[DFT-r2SCAN] Al2NiPd6(001) surface (Fmmm), slab thickness = 12.0 Å: work function Φ = 4.83 eV
[DFT (LDA)] Ca4IrZn(001) surface (C2/c), slab thickness = 11.0 Å: work function Φ = 2.03 eV
[rev-vdW-DF2] InPt3Rh, slab model of the (001) surface, approximately 8 Å in thickness, {110}-oriented in the parent tetragonal frame, gallium in place of the outermost indium: work function Φ = 5.46 eV
[HSE06+D3(BJ)] WSeTe (C2/m), sheet, 2 layers: work function Φ = 4.67 eV
[HISS] FeGa3Nb2(10-10) surface (P6_3/mmc), slab thickness = 13.1 Å (remark: doubtful): work function Φ = 4.28 eV
[r2SCAN+rVV10] AlCl6Co, Zn_Co center in a sheet, 1 out of 4: work function Φ = 7.81 eV
[DFT-HSE06] SbTi3(101) surface (I4/mcm), slab thickness = 9.3 Å: work function Φ = 3.60 eV
[DFT-PBEsol] orthorhombic perovskite CaCrO3(001) surface, slab thickness = 7.8 Å (remark: not the ground state): work function Φ = 4.75 eV
[r2SCAN+SOC] GeNTi2(11-20) surface (R-3m), slab thickness = 6.0 Å: work function Φ = 3.70 eV
[optB86b-vdW] As2HfNi, slab model of the (001) surface, thickness ≈ 13 Å, indices referred to the ordered cell, Bi substituted for the outermost As: work function Φ = 4.28 eV
[DFT-HSE06] B4CaV(11-20) surface (P6/mmm), slab thickness = 7.6 Å: work function Φ = 3.41 eV
[GAM] PdRh3(110) surface (P4/mmm), slab thickness = 5.7 Å: work function Φ = 4.77 eV